First-principles data

compound, system, method, remark, result
single Sn-for-Si substitution 0.7 Å under the mixed Si–Ti termination of TiSi(210), axes b < c < a, BEEF-vdW on rescaled rev-vdW-DF2 geometries, the same calculation in rev-vdW-DF2 missed its lab check on pure metals, "substitution energy E_sub (Sn from solid α-Sn, Si to solid Si) 1.05 eV; E_segr from a like site at 5.0 Å depth to this site (negative if exothermic) -1.10 eV"
Ir in place of one Si atom 2.6 Å below the Si/Ti-terminated Ti5Si3(0001) surface, -, r2SCAN+rVV10 on rescaled rev-vdW-DF2 geometries, the same calculation in rev-vdW-DF2 missed its lab check on pure metals; the slab may have a lower magnetic state; not fully relaxed, substitution energy of Ir for Si relative to bulk Ir and bulk Si 0.33 eV
Ag in place of one Al atom 5.7 Å below the Al-terminated NiAl(100) surface, -, r2SCAN+rVV10 on rescaled rev-vdW-DF2 geometries, the same calculation in rev-vdW-DF2 missed its lab check on pure metals; the clean slab may be magnetic, substitution energy of Ag for Al relative to bulk Ag and bulk Al 1.99 eV
single Pd-for-Al substitution 4.1 Å under the mixed Al–Co termination of CoAl(110), -, rev-vdW-DF2, this method missed its lab check on pure metals, substitution energy of Pd for Al relative to bulk Pd and bulk Al 2.09 eV
Ge substituting for one Si atom in the first atomic plane of the Si-terminated (021) surface of TiSi2 in the C49 structure, lattice constants in the order a < c < b, r2SCAN+rVV10 on rescaled rev-vdW-DF2 geometries, the same calculation in rev-vdW-DF2 missed its lab check on pure metals; the real surface would probably be partly covered by its own adatoms, substitution energy of Ge for Si relative to bulk Ge and bulk Si -0.26 eV; E_segr from a like site at 5.4 Å depth to this site (negative if exothermic) -0.52 eV
Li on Zr's site in amorphous Cu50Zr50, mean over sites, RPBE on r2SCAN geometries, not checked against measurements; a learned potential made the glass; only 1 site gave a value, substitutional formation energy referenced to bulk Li and bulk Zr 0.56 eV
substitutional Pd on the Ru site in amorphous Ru46W28N26, averaged over the different sites, RPBE on r2SCAN geometries, not checked against measurements; a learned potential made the glass; only 2 sites gave a value, substitutional formation energy referenced to bulk Pd and bulk Ru 0.43 eV
indium replacing one molybdenum atom 2.3 Å below the tetragonal MoSi2(110) surface terminated by molybdenum and silicon, -, r2SCAN+rVV10 on rescaled rev-vdW-DF2 geometries, the same calculation in rev-vdW-DF2 missed its lab check on pure metals, "substitutional impurity formation energy (μ_In set by gaseous InH3 minus 3/2 H2, μ_Mo by bulk solid Mo) 2.70 eV; E_segr from a like site at 4.6 Å depth to this site (negative if exothermic) -0.66 eV"
V on Ti's site in amorphous Ti47N33O20, mean over sites, DFT (r2SCAN), not checked against measurements; a learned potential made the glass, substitutional formation energy referenced to bulk V and bulk Ti 1.13 eV
Rh in place of one Cu atom 1.2 Å below the Cu(110) surface, -, rev-vdW-DF2, this method missed its lab check on pure metals, substitution energy of Rh for Cu relative to bulk Rh and bulk Cu 0.05 eV; E_segr from a like site at 3.7 Å depth to this site (negative if exothermic) 0.10 eV
Si-terminated TaSi2(10-12) surface with one Si atom at 0.4 Å depth replaced by Pd, -, RPBE on rescaled rev-vdW-DF2 geometries, the same calculation in rev-vdW-DF2 missed its lab check on pure metals, substitution energy of Pd for Si relative to bulk Pd and bulk Si 0.39 eV; E_segr from a like site at 4.2 Å depth to this site (negative if exothermic) -0.80 eV
Re on W's site in amorphous Ta40W35Si25, mean over sites, PBEsol on r2SCAN geometries, not checked against measurements; a learned potential made the glass; only 2 sites gave a value, substitutional formation energy referenced to bulk Re and bulk W -0.36 eV
Sb in place of one Ru atom 2.3 Å below the Ru(10-11) surface, -, BEEF-vdW on rescaled rev-vdW-DF2 geometries, the same calculation in rev-vdW-DF2 missed its lab check on pure metals, "substitutional impurity formation energy (μ_Sb set by gaseous SbH3 minus 3/2 H2, μ_Ru by bulk solid Ru) -0.36 eV; E_segr from a like site at 4.4 Å depth to this site (negative if exothermic) 0.20 eV"
I in place of one Ni atom 5.0 Å below the Ni/Si-terminated NiSi(010) surface, axes b < a < c, r2SCAN+rVV10 on rescaled rev-vdW-DF2 geometries, "the same calculation in rev-vdW-DF2 missed its lab check on pure metals; metastable, as a structure with a displaced host atom lies lower", "substitutional defect formation energy E_f (I source: gaseous HI − ½ H2, Ni sink: ferromagnetic solid Ni) 6.77 eV"
substitutional P on the Ir site in amorphous Ir45Ta55, averaged over the different sites, PBEsol on r2SCAN geometries, not checked against measurements; a learned potential made the glass; only 2 sites gave a value, substitutional formation energy referenced to bulk P and bulk Ir 0.06 eV
single Hf-for-Ta substitution 0.9 Å deep in the N-terminated ε-TaN(10-11) slab, -, rev-vdW-DF2, this method missed its lab check on pure metals, substitution energy of Hf for Ta relative to bulk Hf and bulk Ta -0.96 eV; E_segr from a like site at 3.3 Å depth to this site (negative if exothermic) -0.29 eV
single nickel solute atom on a substitutional site 1.4 Å below the (100) surface of molybdenum, -, RPBE on rescaled rev-vdW-DF2 geometries, the same calculation in rev-vdW-DF2 missed its lab check on pure metals, ΔE_subst with ferromagnetic Ni(s) as source and Mo(s) as sink 0.57 eV